DFT results

We ran LAK with a full core hole on r2SCAN geometries on a random O atom in non-crystalline In-Zn oxide of metal composition In:Zn = 1:2 (in the absence of defects) (remark: such values missed their lab check; a learned potential made the glass) and found that its 1σ spread of the O K-edge absorption centroid over 56 sites is 0.23 eV, its mean O K-edge absorption centroid energy of the 4 O atoms bonded to 2 In and 1 Zn (window 528–548 eV, broadening 1 eV, energy scale calibrated to the measured peak of ZnO) is 538.16 eV, its mean O K-edge absorption centroid energy of the 17 O atoms bonded to 2 In and 2 Zn (window 528–548 eV, broadening 1 eV, energy scale calibrated to the measured peak of ZnO) is 538.43 eV, its mean O K-edge absorption centroid energy of the 6 O atoms bonded to 3 In and 1 Zn (window 528–548 eV, broadening 1 eV, energy scale calibrated to the measured peak of ZnO) is 538.39 eV, its mean O K-edge absorption centroid energy of the 19 O atoms bonded to 1 In and 3 Zn (window 528–548 eV, broadening 1 eV, energy scale calibrated to the measured peak of ZnO) is 538.33 eV and its centre of gravity of the oxygen K-edge absorption spectrum over 528–548 eV, with 1 eV broadening and calibration to the measured peak of ZnO, averaged across the 3 sites with 4 Zn as bonded neighbours is 538.55 eV.